| Compound | Space group | Method | Remark | Result | expt. |
|---|---|---|---|---|---|
| BaSrCa₈ | No. 83 | PET-OMat-S (machine-learned potential) | - | G_VRH 6.60 GPa; Young's modulus E in the Hill approximation 17.18 GPa; maximum zone-centre phonon frequency ω_max of the modelled cell 147.6 1/cm; enthalpy of mixing ΔH_mix from the I4/m end members SrCa₄ and BaCa₄ 0.328 meV per atom | - |
| PdNiGeSi | Pmc21 | PET-OMat-S (machine-learned potential) | - | G_VRH 52.28 GPa; Young's modulus E in the Hill approximation 139.3 GPa | - |
| PdNiIn₃ | No. 156 | PET-OMat-S (machine-learned potential) | - | G_VRH 38.37 GPa; Young's modulus E in the Hill approximation 100.6 GPa; elastic tensor component C11 128.0 GPa; elastic tensor component C12 66.68 GPa; elastic tensor component C13 60.37 GPa; elastic tensor component C33 175.1 GPa | - |
| Cd₄S₂SeTe | No. 160 | MACE-MPA-0 (machine-learned potential) | - | G_VRH 13.28 GPa; Young's modulus E in the Hill approximation 36.01 GPa; elastic tensor component C11 62.97 GPa; elastic tensor component C12 31.26 GPa; elastic tensor component C13 28.82 GPa; elastic tensor component C33 71.11 GPa | - |
| CoNiAl₂O₆ | No. 146 | PET-OMat-S (machine-learned potential) | - | G_VRH 109.0 GPa; Young's modulus E in the Hill approximation 276.9 GPa; maximum zone-centre phonon frequency ω_max of the modelled cell 683.1 1/cm; enthalpy of mixing ΔH_mix from the R-3 end members CoAlO₃ and NiAlO₃ 2.500 meV per atom; ν (Hill average) 0.271; aggregate compressional wave velocity VP 8.404 km s⁻¹ | - |
| Nb₂AsP | No. 25 | PBEsol | doubtful | G_VRH 105.5 GPa; Young's modulus E in the Hill approximation 267.2 GPa; ν (Hill average) 0.266; aggregate compressional wave velocity VP 6.685 km s⁻¹; vt (polycrystal) 3.773 km s⁻¹; θD^el 492.4 K | - |
| Pd2GeSi | Pmc21 | PET-OMat-S (machine-learned potential) | - | G_VRH 45.23 GPa; Young's modulus E in the Hill approximation 121.9 GPa; maximum zone-centre phonon frequency ω_max of the modelled cell 326.7 1/cm | - |
| TaNbP₂ | No. 7 | MACE-MPA-0 (machine-learned potential) | - | G_VRH 122.1 GPa; Young's modulus E in the Hill approximation 307.8 GPa; maximum zone-centre phonon frequency ω_max of the modelled cell 308.6 1/cm; enthalpy of mixing ΔH_mix from the I41md end members NbP and TaP 1.056 meV per atom; ν (Hill average) 0.260; aggregate compressional wave velocity VP 6.473 km s⁻¹ | - |
| MgZnGe₂O₆ | No. 146 | rigid-ion Morse (force field) | - | G_VRH 89.68 GPa; Young's modulus E in the Hill approximation 232.3 GPa; elastic tensor component C11 383.3 GPa; elastic tensor component C12 147.9 GPa; elastic tensor component C13 88.78 GPa; elastic tensor component C33 309.0 GPa | - |
| Ga₄AlAs₅ | No. 8 | MACE-MPA-0 (machine-learned potential) | - | G_VRH 33.77 GPa; Young's modulus E in the Hill approximation 87.01 GPa | - |
| MnFe₂ | No. 69 | PET-OMat-S (machine-learned potential) | - | G_VRH 78.76 GPa; Young's modulus E in the Hill approximation 204.4 GPa; ν (Hill average) 0.298; aggregate compressional wave velocity VP 5.770 km s⁻¹; vt (polycrystal) 3.097 km s⁻¹; θD^el 459.7 K | - |
| Sn₂SiGe₃ | No. 8 | SevenNet-l3i5 (machine-learned potential) | - | G_VRH 22.02 GPa; Young's modulus E in the Hill approximation 58.63 GPa; ν (Hill average) 0.331; empirical-model Hv 3.326 GPa; aggregate compressional wave velocity VP 4.158 km s⁻¹; vt (polycrystal) 2.090 km s⁻¹ | - |
| ScAlO₃ (scandium orthoaluminate) | No. 155 | SevenNet-l3i5+D3(BJ) (machine-learned potential) | - | G_VRH 100.0 GPa; Young's modulus E in the Hill approximation 258.0 GPa; elastic tensor component C11 366.4 GPa; elastic tensor component C12 161.6 GPa; elastic tensor component C13 125.0 GPa; elastic tensor component C33 300.4 GPa | ScAlO3 (perovskite, Pnma): shear modulus 140 GPa (isotropic aggregate value) |
| Pd3PtGe2Si2 | Pm | PET-MAD-S 1.6 (machine-learned potential) | - | G_VRH 60.65 GPa; Young's modulus E in the Hill approximation 159.1 GPa; maximum zone-centre phonon frequency ω_max of the modelled cell 338.6 1/cm; enthalpy of mixing ΔH_mix from the Pmc21 end members Pt₂GeSi and Pd₂GeSi -15.74 meV per atom | - |
| BaAg₂Ga | No. 166 | MACE-MPA-0 (machine-learned potential) | - | G_VRH 16.38 GPa; Young's modulus E in the Hill approximation 42.24 GPa; elastic tensor component C11 72.31 GPa; elastic tensor component C12 30.56 GPa; elastic tensor component C13 13.90 GPa; elastic tensor component C33 49.68 GPa | - |
| Ca₃Ag₃AsP₂ | No. 189 | PET-MAD-S 1.6 (machine-learned potential) | - | G_VRH 41.73 GPa; Young's modulus E in the Hill approximation 104.1 GPa; elastic tensor component C11 119.6 GPa; elastic tensor component C12 39.67 GPa; elastic tensor component C13 43.42 GPa; elastic tensor component C33 128.0 GPa | - |
| YScN2 | C2/m | PET-OMat-S+D3(BJ) (machine-learned potential) | - | G_VRH 134.8 GPa; Young's modulus E in the Hill approximation 321.8 GPa; ν (Hill average) 0.194 | - |
| ScIn₂GaAl₂N₆ | No. 8 | PET-OMat-S (machine-learned potential) | - | G_VRH 68.83 GPa; Young's modulus E in the Hill approximation 178.8 GPa; maximum zone-centre phonon frequency ω_max of the modelled cell 686.2 1/cm; enthalpy of mixing ΔH_mix from the Cm end members ScGa₃Al₂N₆ and ScIn₃Al₂N₆ 1.294 meV per atom; ν (Hill average) 0.299; aggregate compressional wave velocity VP 6.876 km s⁻¹ | - |
| Mg₂SiGeP₄ | No. 82 | PET-OMat-S (machine-learned potential) | - | G_VRH 32.63 GPa; Young's modulus E in the Hill approximation 84.15 GPa; maximum zone-centre phonon frequency ω_max of the modelled cell 450.1 1/cm; enthalpy of mixing ΔH_mix from the I-42d end members MgSiP₂ and MgGeP₂ -0.102 meV per atom; ν (Hill average) 0.290; aggregate compressional wave velocity VP 6.521 km s⁻¹ | - |
| In₆AsP₂Sb₃ | No. 157 | r2SCAN | doubtful: the k-mesh, or the interpolation on it, may be too coarse | G_VRH 22.02 GPa; Young's modulus E in the Hill approximation 57.79 GPa; ν (Hill average) 0.312; empirical-model Hv 3.325 GPa; aggregate compressional wave velocity VP 3.881 km s⁻¹; vt (polycrystal) 2.029 km s⁻¹ | - |
| CoNi₂Fe | No. 123 | PET-OMat-S (machine-learned potential) | - | G_VRH 91.85 GPa; Young's modulus E in the Hill approximation 237.0 GPa; maximum zone-centre phonon frequency ω_max of the modelled cell 277.0 1/cm; enthalpy of mixing ΔH_mix from the Pm-3m end members Ni₃Fe and Co₃Fe -10.38 meV per atom; ν (Hill average) 0.290; aggregate compressional wave velocity VP 5.952 km s⁻¹ | - |
| InAlO3 | R3c | MACE-MPA-0 (machine-learned potential) | - | G_VRH 91.25 GPa; Young's modulus E in the Hill approximation 231.6 GPa; elastic tensor component C11 344.3 GPa; elastic tensor component C12 148.3 GPa; elastic tensor component C13 84.70 GPa; elastic tensor component C33 231.4 GPa | - |
| In4AsPSb2 | Pm | PET-OMat-S+D3(BJ) (machine-learned potential) | - | G_VRH 23.55 GPa; Young's modulus E in the Hill approximation 60.73 GPa; maximum zone-centre phonon frequency ω_max of the modelled cell 294.0 1/cm; enthalpy of mixing ΔH_mix from the Pmn21 end members In₂AsSb and In₂PSb 1.352 meV per atom; ν (Hill average) 0.289; empirical-model Hv 3.556 GPa | - |
| Ca₃GeS | No. 221 | PBE | doubtful: differences from other cells or methods may come from unequal k-meshes, smearings or other settings | G_VRH 26.86 GPa; Young's modulus E in the Hill approximation 65.29 GPa; elastic tensor component C11 103.0 GPa; elastic tensor component C12 5.80 GPa; elastic tensor component C44 17.65 GPa; ν (Hill average) 0.215 | - |